Formula  Space group  Method  Remark  Result
Ni4Pd6Te  P4/mmm  r2SCAN  the magnetic order is undecided  largest site-resolved magnetic moment 1.00 μ_B; volume magnetization μ0M 0.31 T; spin polarization ratio at the Fermi energy (absolute value) 66 %; lowest energy among non-FM spin configurations, referenced to FM 0.2 meV per magnetic atom
ScCr2As2  Cmcm  r²SCAN+rVV10  -  largest site-resolved magnetic moment 3.29 μ_B; volume magnetization μ0M 0.02 T; spin polarization ratio at the Fermi energy (absolute value) 39 %; lowest energy among non-FM spin configurations, referenced to FM -262 meV per magnetic atom
Fe2Co5Ga  P4/mmm  PBEsol  -  largest site-resolved magnetic moment 2.63 μ_B; volume magnetization μ0M 1.70 T; spin polarization ratio at the Fermi energy (absolute value) 61 %; lowest energy among non-FM spin configurations, referenced to FM 135 meV per magnetic atom
pyrite-type IrO2  -  r2SCAN  -  largest site-resolved magnetic moment 0.28 μ_B; volume magnetization μ0M 0.25 T; spin polarization ratio at the Fermi energy (absolute value) 22 %; lowest energy among non-FM spin configurations, referenced to FM 12 meV per magnetic atom
BaTmFe2O5  Pmma  r²SCAN+U  4f moments left out  largest site-resolved magnetic moment 3.74 μ_B; volume magnetization μ0M 0.00 T; lowest energy among non-FM spin configurations, referenced to FM -176 meV per magnetic atom
Ni2Bi  Pmma  r²SCAN+rVV10  the magnetic order is undecided  largest site-resolved magnetic moment 0.86 μ_B; volume magnetization μ0M 0.27 T; spin polarization ratio at the Fermi energy (absolute value) 64 %; lowest energy among non-FM spin configurations, referenced to FM 0.0 meV per magnetic atom
Fe3Sb2  C2/m  r²SCAN+rVV10  the magnetic order is undecided  largest site-resolved magnetic moment 2.82 μ_B; volume magnetization μ0M 0.00 T; spin polarization ratio at the Fermi energy (absolute value) 0.00 %
Ba3Ta4ReO15  P4/mbm  HSE06  the magnetic order is undecided  largest site-resolved magnetic moment 1.28 μ_B; volume magnetization μ0M 0.00 T; lowest energy among non-FM spin configurations, referenced to FM 1 meV per magnetic atom
GeW2O7  P21  r²SCAN+U+rVV10  -  largest site-resolved magnetic moment 0.38 μ_B; volume magnetization μ0M 0.00 T; lowest energy among non-FM spin configurations, referenced to FM -13 meV per magnetic atom
Ir2MnGa  R-3m  r2SCAN  -  largest site-resolved magnetic moment 3.65 μ_B; volume magnetization μ0M 0.00 T; spin polarization ratio at the Fermi energy (absolute value) 0.00 %; lowest energy among non-FM spin configurations, referenced to FM -158 meV per magnetic atom
Ti3VN4  Pm-3m  r2SCAN  -  largest site-resolved magnetic moment 1.53 μ_B; volume magnetization μ0M 0.00 T; spin polarization ratio at the Fermi energy (absolute value) 0.00 %; lowest energy among non-FM spin configurations, referenced to FM -223 meV per magnetic atom
Li23PdTe12  Pmm2  r2SCAN  the magnetic order is undecided  largest site-resolved magnetic moment 0.24 μ_B; volume magnetization μ0M 0.01 T; spin polarization ratio at the Fermi energy (absolute value) 49 %; lowest energy among non-FM spin configurations, referenced to FM 4 meV per magnetic atom
NiAl3O6  P1  r2SCAN  the magnetic order is undecided  largest site-resolved magnetic moment 0.86 μ_B; volume magnetization μ0M 0.13 T; lowest energy among non-FM spin configurations, referenced to FM 1 meV per magnetic atom
SrMnSi2O6  I4/m  r²SCAN+U  -  largest site-resolved magnetic moment 4.08 μ_B; volume magnetization μ0M 0.00 T; lowest energy among non-FM spin configurations, referenced to FM -39.6 meV per magnetic atom
TaCo6Zn  Fm-3m  r2SCAN  -  largest site-resolved magnetic moment 1.40 μ_B; volume magnetization μ0M 0.88 T; spin polarization ratio at the Fermi energy (absolute value) 81 %; lowest energy among non-FM spin configurations, referenced to FM 64 meV per magnetic atom
Ba4CoFeN4  P63/m  r2SCAN  -  largest site-resolved magnetic moment 1.58 μ_B; volume magnetization μ0M 0.01 T; lowest energy among non-FM spin configurations, referenced to FM -24 meV per magnetic atom
KCo3O4  P3121  r²SCAN+U  -  largest site-resolved magnetic moment 2.79 μ_B; volume magnetization μ0M 0.22 T; lowest energy among non-FM spin configurations, referenced to FM -79 meV per magnetic atom
NiW2O6  Immm  r²SCAN+U  -  largest site-resolved magnetic moment 1.60 μ_B; volume magnetization μ0M 0.00 T; spin polarization ratio at the Fermi energy (absolute value) 100 %; lowest energy among non-FM spin configurations, referenced to FM -69 meV per magnetic atom
CuSnO3  P21/c  r²SCAN+rVV10  -  largest site-resolved magnetic moment 0.61 μ_B; volume magnetization μ0M 0.00 T; lowest energy among non-FM spin configurations, referenced to FM -55 meV per magnetic atom
CaTiRhAgBi3  Pmm2  r2SCAN  -  largest site-resolved magnetic moment 0.85 μ_B; spin polarization ratio at the Fermi energy (absolute value) 5 %
Cu2NiHfO6  R3  r²SCAN+U  -  largest site-resolved magnetic moment 1.52 μ_B; volume magnetization μ0M 0.23 T; lowest energy among non-FM spin configurations, referenced to FM -62 meV per magnetic atom
Mn13O16(PO4)2  I4122  r²SCAN+U  -  largest site-resolved magnetic moment 4.24 μ_B; volume magnetization μ0M 1.48 T; lowest energy among non-FM spin configurations, referenced to FM 13 meV per magnetic atom
MnRhPt  Pmm2  r2SCAN  -  largest site-resolved magnetic moment 4.01 μ_B; volume magnetization μ0M 0.43 T; spin polarization ratio at the Fermi energy (absolute value) 40 %; lowest energy among non-FM spin configurations, referenced to FM -165.7 meV per magnetic atom
La2NbAg  Pmma  r2SCAN  -  largest site-resolved magnetic moment 0.40 μ_B; volume magnetization μ0M 0.00 T; spin polarization ratio at the Fermi energy (absolute value) 0.00 %; lowest energy among non-FM spin configurations, referenced to FM -4 meV per magnetic atom
MnPoO3  R-3  r²SCAN+U  -  largest site-resolved magnetic moment 4.21 μ_B; volume magnetization μ0M 0.00 T; lowest energy among non-FM spin configurations, referenced to FM -21 meV per magnetic atom
Co2B6O9ClF2(NO3)  R-3  r²SCAN+U+rVV10  the magnetic order is undecided  largest site-resolved magnetic moment 2.65 μ_B; volume magnetization μ0M 0.29 T; lowest energy among non-FM spin configurations, referenced to FM 0.0 meV per magnetic atom
Ca2NiN2  I4/mmm  r2SCAN  -  largest site-resolved magnetic moment 1.09 μ_B; volume magnetization μ0M 0.00 T; lowest energy among non-FM spin configurations, referenced to FM -61 meV per magnetic atom
GdIn2O4  P63cm  r2SCAN  -  largest site-resolved magnetic moment 6.85 μ_B; volume magnetization μ0M 0.00 T; lowest energy among non-FM spin configurations, referenced to FM -2 meV per magnetic atom
Mn3TiN3  P2/m  r2SCAN  -  largest site-resolved magnetic moment 3.61 μ_B; volume magnetization μ0M 0.01 T; spin polarization ratio at the Fermi energy (absolute value) 6 %; lowest energy among non-FM spin configurations, referenced to FM -190 meV per magnetic atom
MnInO2(BO3)  P-1  r²SCAN+U  -  largest site-resolved magnetic moment 2.54 μ_B; volume magnetization μ0M 0.00 T; lowest energy among non-FM spin configurations, referenced to FM -1 meV per magnetic atom
BiTi2O5  P4/mmm  r²SCAN+U+rVV10  -  largest site-resolved magnetic moment 0.36 μ_B; volume magnetization μ0M 0.00 T; spin polarization ratio at the Fermi energy (absolute value) 0.00 %; lowest energy among non-FM spin configurations, referenced to FM -16 meV per magnetic atom
Li11Ni13O32  R32  r2SCAN  -  largest site-resolved magnetic moment 0.07 μ_B; volume magnetization μ0M 0.02 T; spin polarization ratio at the Fermi energy (absolute value) 87 %; lowest energy among non-FM spin configurations, referenced to FM 6 meV per magnetic atom